Computed values

[DFT (r2SCAN)] intermetallic MgTi2Pd8 [C2/m, No. 12]: energy of formation = -0.56 eV per atom
[DFT (r2SCAN)] barium zinc oxide BaZnO2 [Pna2_1, No. 33]: energy of formation = -2.18 eV per atom
[DFT (r2SCAN)] intermetallic LaSc2Al [P4/mmm, No. 123]: energy of formation = -0.20 eV per atom
[DFT (r2SCAN)] titanium palladium antimonide TiPd6Sb [P4/mmm, No. 123]: energy of formation = -0.50 eV per atom